{"compound": "NaLuGe", "space_group": "P63/mmc", "method": "DFT-r2SCAN", "magnetic moment per atom [μB/atom]": 0.0}
{"compound": "CaHg2O3", "space_group": "Cmcm, orthorhombic", "method": "DFT-r2SCAN", "magnetic moment per atom [μB/atom]": 0.0}
{"compound": "KCuS", "space_group": "Pnma, orthorhombic", "method": "r2SCAN+rVV10", "magnetic moment per atom [μB/atom]": 0.0}
{"compound": "Cs4Ag2Ca2F11", "space_group": "P4mm, tetragonal", "method": "DFT-HSE06", "magnetic moment per atom [μB/atom]": 0.0}
{"compound": "Ag2FeSbC2O4F12", "space_group": "Cm, monoclinic", "method": "r2SCAN+rVV10", "magnetic moment per atom [μB/atom]": 0.2}
{"compound": "NbPt3", "space_group": "Pm-3m, cubic", "method": "DFT-r2SCAN", "remark": "the magnetic order is undecided", "magnetic moment per atom [μB/atom]": 0.0}
{"compound": "NbReCo", "space_group": "Imma, orthorhombic", "method": "DFT-r2SCAN", "magnetic moment per atom [μB/atom]": 0.0}
{"compound": "TlMg2OsO6", "space_group": "P-31c, trigonal", "method": "DFT-HSE06", "magnetic moment per atom [μB/atom]": 0.0}
{"compound": "LiZn3Ti2V2N8", "space_group": "P-4, tetragonal", "method": "DFT-r2SCAN", "remark": "the magnetic order is undecided", "magnetic moment per atom [μB/atom]": 0.0}
{"compound": "MoSbO5", "space_group": "P-1, triclinic", "method": "HSE06+D3", "remark": "the magnetic order is undecided", "magnetic moment per atom [μB/atom]": 0.0}
{"compound": "CoMoN2", "space_group": "P63/mmc, hexagonal", "method": "DFT-PBEsol", "magnetic moment per atom [μB/atom]": 0.0}
{"compound": "Mg3MnRu3Sb3O20", "space_group": "Cmm2, orthorhombic", "method": "DFT-r2SCAN", "magnetic moment per atom [μB/atom]": 0.1}
{"compound": "CoPd3Se4", "space_group": "P42/m, tetragonal", "method": "DFT-r2SCAN", "magnetic moment per atom [μB/atom]": 0.0}
{"compound": "GaNbO3", "space_group": "Fd-3m, cubic", "method": "DFT-r2SCAN", "magnetic moment per atom [μB/atom]": 0.0}
{"compound": "BeAlO(PO4)", "space_group": "Pnma, orthorhombic", "method": "DFT-HSE06", "magnetic moment per atom [μB/atom]": 0.0}
{"compound": "HfFe3Ag2As4", "space_group": "P21/m, monoclinic", "method": "r2SCAN+rVV10", "remark": "the magnetic order is undecided", "magnetic moment per atom [μB/atom]": 0.3}
{"compound": "Y2NiSnSe6", "space_group": "Pmc21, orthorhombic", "method": "r2SCAN+rVV10", "magnetic moment per atom [μB/atom]": 0.0}
{"compound": "GdIn2O4", "space_group": "C2/m", "method": "DFT-r2SCAN", "magnetic moment per atom [μB/atom]": 0.0}
{"compound": "Ca2CoAlO5", "space_group": "P21/c", "method": "r2SCAN+U", "magnetic moment per atom [μB/atom]": 0.0}
{"compound": "CoPN2", "space_group": "Fdd2", "method": "DFT-r2SCAN", "magnetic moment per atom [μB/atom]": 0.5}
{"compound": "GaMoSbSe5", "space_group": "R3m", "method": "r2SCAN+rVV10", "magnetic moment per atom [μB/atom]": 0.0}
{"compound": "Cu2NiO3", "space_group": "Pmmn, orthorhombic", "method": "r2SCAN+U", "magnetic moment per atom [μB/atom]": 0.0}
{"compound": "Y3BiO6", "space_group": "I41/acd, tetragonal", "method": "r2SCAN+rVV10", "magnetic moment per atom [μB/atom]": 0.0}
{"compound": "BiAuHfTe4", "space_group": "P2/m, monoclinic", "method": "r2SCAN+rVV10", "magnetic moment per atom [μB/atom]": 0.0}
{"compound": "Au3Ru2Mo3O15", "space_group": "P3, trigonal", "method": "DFT-r2SCAN", "magnetic moment per atom [μB/atom]": 0.0}
{"compound": "BaGe2O4", "space_group": "Pna21", "method": "DFT-r2SCAN", "magnetic moment per atom [μB/atom]": 0.0}
{"compound": "TiMo2In", "space_group": "P42/mmc", "method": "DFT-r2SCAN", "magnetic moment per atom [μB/atom]": 0.0}
{"compound": "AgZnAs", "space_group": "F-43m, cubic", "method": "r2SCAN+rVV10", "magnetic moment per atom [μB/atom]": 0.0}
{"compound": "La5P3Te", "space_group": "C2/m, monoclinic", "method": "DFT-HSE06", "magnetic moment per atom [μB/atom]": 0.1}
{"compound": "Ta4O5", "space_group": "P42/nmc", "method": "DFT-r2SCAN", "magnetic moment per atom [μB/atom]": 0.0}
{"compound": "BaAu2S2", "space_group": "I41/amd, tetragonal", "method": "DFT-r2SCAN", "magnetic moment per atom [μB/atom]": 0.0}
{"compound": "MoAlB MAB phase", "method": "DFT-r2SCAN", "magnetic moment per atom [μB/atom]": 0.0}